Simulation summary

hydroxylated anatase TiO2(001), with 4.7 terminal OH per nm², O atom (in C4H11O3Ti; bonded to H and Ti; accepting an H bond from O, donating an H bond to O) of the adsorbed product of the step O-Ti(OEt)3* + H2O → O-Ti(OH)(OEt)2* + EtOH (earlier: Ti(OEt)4 monomer binds at O-H and loses OEt as EtOH), coverage 0.78 per nm² | HSE06 ΔSCF on r2SCAN+rVV10 geometries (remark: not checked against measurements; the real surface's full reconstruction is left out; the product may have lower forms) | ΔBE(O 1s) vs. gas-phase H2O (reference O bonded to 2 H): -3.36 eV
α-quartz SiO2(0001) surface with a geminal silanol density of 9.7 nm⁻², ordered monolayer of the silanetriol C6H3F5O3Si (O-H* + R-Si(OH)3 → O-Si(OH)2R* + H2O, R = pentafluorophenyl), grafting density 3.25 molecules/nm², 2 per simulation cell | BEEF-vdW on rev-vdW-DF2 geometries (remark: this kind of calculation missed its lab check; such changes were mostly too negative; the silanes aren't cross-linked; includes a rearrangement of the surface) | work function change upon coating (vacuum level shift, no band bending): 0.36 eV
amorphous oxide of In and Zn in the atomic ratio 5:1, O atom (bonded to 3 In; 2.24 Å from the defect) at an O vacancy (charge +2; the missing O was bonded to 3 In; nearest metals In at 2.5 Å, In at 2.6 Å, In at 2.6 Å, In at 3.4 Å and In at 3.4 Å) | HSE06 on r2SCAN geometries (remark: such values missed their lab check; a learned potential made the glass; the sign means little, as η is near 1) | nuclear quadrupole coupling constant C_Q of ¹⁷O: 2.86 MHz
SiH3N(CH3)2 adsorbed on Si-terminated MnP-type RhSi(011) (axes b < a < c) precovered with 3.8 PF3 per nm², A = 1.58 nm² | rev-vdW-DF2 (remark: the layer rearranges into a higher form than its reference, and a lower one may exist; an adsorbed state may be short-lived; it may split as it lands) | maximum Si–H bond distance in the adsorbate: 1.78 Å
amorphous InGaZnO4 of low density (5.24 g/cm³), O atom (bonded to 1 Ga and 2 Zn; 3.41 Å from the defect) at interstitial H (charge +1; as a hydroxyl; nearest metals Zn at 2.4 Å, Zn at 2.4 Å, Zn at 2.7 Å, In at 2.8 Å and Ga at 2.9 Å) | DFT (r2SCAN) (remark: not checked against measurements; a learned potential made the glass; includes a lasting rearrangement of the glass; without the cell's charged background, about 0.2 eV higher per unit of positive charge; with the core hole its sign may differ) | initial-state contribution to the O 1s binding energy shift from the average over O atoms in the defect-free film: -0.64 eV | initial-state ΔBE(O 1s) vs. the same atom without the defect: -0.28 eV
O2 adsorbed on Rh(211) precovered with 1.7 hfac per nm², 1.78 nm² cell, hfac: hexafluoroacetylacetonate | r2SCAN+rVV10//rev-vdW-DF2 (remark: the same calculation in rev-vdW-DF2 missed its lab check on clean surfaces; the layer has a lower arrangement that the search missed; the search may have missed a lower arrangement of the layer; the slab's lower magnetic state isn't used) | ΔE_ads (negative for stable adsorption): -1.94 eV
Sn-N bond-breaking reaction in wet etching of an oxidized tin nitride surface (modeled as the cluster Sn(OH)3-NHSn(OH)3) by aqueous OH⁻, hydrolysis in 1 M etchant with 3 extra explicit solvent waters | ωB97M-V/SMD//B3LYP-D4 (remark: this method missed its lab check; the change with temperature is unreliable; the metal has fewer neighbors than in many solids, so may react far more easily than its film; the metal may hold too few waters; ωB97M-V's barriers on metals are below measured ones; forms with a further bridge, which can be much lower, were left out) | ΔG‡ at 80 °C (maximum rise in G from the reactants or any prior minimum): 63.7 kJ mol⁻¹ | common logarithm of the transition-state theory (TST) rate per bond per second in 1 molar etchant at 80 °C: 3.4
cation-deficient wurtzite ZnO with 2.08% of cation sites vacant to compensate Ga on 4.17% of cation sites, zero stress, single Zn45Ga2O48 SQS, homogeneous polarization switching via the nonpolar h-BN-like phase | r2SCAN+rVV10 | transition-state cell volume normalized per cation site: 22.36 Å3 | axial ratio c/a at the transition state: 1.311 | calculated band gap (at the transition state): 1.31 eV